Computed values

Within PBE0-D3(BJ)//ωB97X-D3(BJ), the gas-phase dissociative electron attachment e⁻ + BCl2(OEt) → BCl(OEt) + Cl⁻ (remark: not checked against measurements) is found to have a 0 K thermochemical limit for the reaction of 1.55 eV.
Ru at the coincidence-site interface joining Mo(110) to TiN(001) (one solute atom per 0.84 nm², matched at 12:10 surface cells, rotated by 26.2°, TiN strained by -1.9% and -4.1%) was studied in DFT (PBEsol) (remark: the same calculation in r2SCAN missed its lab check; an idealized interface, with no sites tried inside the TiN; the fracture surfaces are metastable), where its solute-induced change in the work of separation per solute atom in the Rice-Wang model, solute on the Mo side after fracture (negative = embrittling) equals -0.23 eV.
Within PBEsol on rescaled r²SCAN geometries (VASP), Pb on Si's site at the coherent twin boundary on (111) in Si [Fd-3m] (charge 0, relative to its site in the bulk) (remark: not checked against measurements) is found to have a site energy at 1.2 Å from the fault center (hexagonal stacking) of -0.070 eV and a site energy ΔE in a cubic (ABC) stacking environment, 2.0 Å from the central plane of the planar defect of -0.013 eV.
Within r2SCAN meta-GGA, P at the Σ13 (431)[-111] symmetric tilt grain boundary in bcc Mo (one solute atom per 1.01 nm²) (remark: only its sign was checked against measurements) is found to have a Rice-Wang change in work of separation per solute atom, solute at its most stable site on either fracture surface (negative if embrittling) of -1.28 eV and a W_sep(segregated) − W_sep(clean), solute at the lowest-energy site on either fracture surface of -0.20 J m⁻².
Within harmonic transition-state theory on rev-vdW-DF2, CH2NH2(a) → CH2NH(a) + H(a) on Al3Sc(111)-Al/Sc (remark: this method missed its lab check on barriers) is found to have a log10 of the forward rate constant in s⁻¹ at 200 °C of 3.3, a log10 of the forward rate constant in s⁻¹ at 300 °C of 5.0, a log10 of the forward rate constant in s⁻¹ at 400 °C of 6.1 and a log10(k_rev/s⁻¹) at 300 °C, per site at unit coverages of -1.0.
The etch step (*O)3ZrF + HF(g) → (*O)2ZrF2···*OH (HF adding across the Zr-O back bond; Zr in place of the reacting Si atom) on α-cristobalite SiO2(101) surface with 4.9 single silanols/nm² (1.63 nm² cell) was studied in r²SCAN+rVV10 (remark: not checked against measurements; a lower adsorbed state, with the proton already passed, may exist), where its energy change on adsorption of the intact reactant (negative if bound) equals -0.92 eV.
Within r²SCAN+rVV10, the reaction Al* + 3 F* + 3 HBr(g) → Al vacancy + AlBr3(g) + 3 HF(g) at a top Al atom (originally bonded to 3 O and 3 F) on fluorinated α-Al2O3(0001) with 15.3×10¹⁴ F/cm² (1.37 nm² cell) (remark: this method missed its lab check on which materials etch) is found to have a net reaction energy per atom removed of 5.52 eV.
borosilicate glass with four B for every 15 Si, containing one interstitial K atom (charge +1, mean over cells) was studied in r2SCAN meta-GGA (remark: the glass is a bond-switching model), where its QTAIM charge of K at the start of migration equals 0.92 e, its initial-state total magnetic moment for migration equals 0 μB, its distance between K and the closest neighboring atom in the initial configuration for migration equals 2.75 Å and its strain energy of the glass in the initial state of migration equals 0.30 eV.